Computed values

## CH3O overlayer on CoAl(110) with both Al and Co exposed, 0.91 nm² cell
r²SCAN+rVV10//rev-vdW-DF2 results
remark: not checked against measurements; the surface itself rearranges; the energy of spin polarization is rev-vdW-DF2's; the program warned about an electronic state; the slab's lower magnetic state isn't used
mean formation energy per adsorbate at 12.1 per nm², referenced to CH4(g), H2O(g) and H2(g): 0.75 eV

## bare Mo(110), C atom (bonded to H, N and C) of intact adsorbed pyridine, coverage 0.89 per nm²
PBEsol ΔSCF on r²SCAN+rVV10 geometries results
remark: its lab check passed, but had no case like this
Fermi-referenced C 1s XPS binding energy calibrated to a single measured peak: 285.22 eV

## α-quartz SiO2, complex formed by a fluorine substitutional on oxygen and an oxygen monovacancy, charge -1, atom: Si with 3 O at 1.68 to 1.75 Å, 1 F at 1.72 Å and 1 Si at 2.37 Å, 1.2 Å from the defect
r²SCAN ΔSCF results
remark: such values missed their lab check; the frozen core may make Si's shifts 10 to 20% too large
Si 2p binding energy shift with respect to the pristine bulk: -2.01 eV
initial-state Si 2p binding-energy shift with respect to the pristine crystal: -1.47 eV
screening contribution to the Si 2p binding-energy shift with respect to the pristine crystal: -0.54 eV

## PdAl (P213), 0.2 at.% excess Al
PBEsol + dilute-defect thermodynamics results
remark: the same calculation in r2SCAN missed its lab check on diffusion in compounds
Q_eff (E_f + E_m) for diffusion via Al vacancies at 300 °C: 3.77 eV
Q_eff (E_f + E_m) for diffusion via Pd vacancies at 300 °C: 2.89 eV
total effective activation energy Q for diffusion by the Al antisite/vacancy defect pair at 300 °C, sum of formation and migration terms: 2.93 eV
total effective activation energy Q for diffusion by the Pd antisite/vacancy defect pair at 300 °C, sum of formation and migration terms: 6.83 eV
total effective activation energy for diffusion by vacancy pairs (divacancies) at 300 °C, formation plus migration: 4.17 eV
effective activation energy for diffusion via the Al interstitial at 300 °C (formation + migration): 3.16 eV

## rutile TiO2, (110) film at -0.5% biaxial strain, space group Cmmm, the ideal rutile cell's axes a ≤ b, single domain at 0 K and fixed strain
LDA results
remark: the same calculation in r2SCAN+rVV10 missed its lab check; undoped rutile TiO2 comes out much too soft
secant permittivity along the film normal between ±1 MV/cm: 178
induced out-of-plane polarisation at a field of 1 MV/cm: 15.71 μC/cm²
volumetric energy storage density (ESD) at 1 MV/cm applied across the film thickness: 6.81 J/cm³

## low-density amorphous InGaZnO4 (4.75 g/cm³), O atom (bonded to 4 In at 2.12 to 2.38 Å), defect-free, quenched sample 2
LAK on r²SCAN geometries results
remark: such values missed their lab check; a learned potential made the glass
¹⁷O quadrupole coupling constant (C_Q): 2.35 MHz

## the reaction SiH3F* → SiH2F* + H* on Si-terminated hexagonal MoSi2(10-11)
RPBE//rev-vdW-DF2 results
remark: not checked against measurements; the surface itself rearranges; a pose with a barely broken bond is lower
ΔE_rxn (species adsorbed separately): -0.50 eV

## In-Ga-Zn oxide (amorphous, 1:2:1 metal atomic ratio), In atom (with a share of the trapped electrons; neighbours O at 2.12, 2.16, 2.18 and 2.46 Å; nearest metal Ga at 2.67 Å; 1.44 Å from the defect) at an O vacancy (charge 0; the missing O was bonded to 1 In, 2 Ga and 1 Zn; nearest metals In at 1.4 Å, Ga at 1.8 Å, Zn at 2.5 Å, Ga at 2.5 Å and Ga at 3.5 Å)
r²SCAN ΔSCF results
remark: not checked against measurements; a learned potential made the glass
ΔE_B(In 3d) with respect to the pristine-film In average: -0.10 eV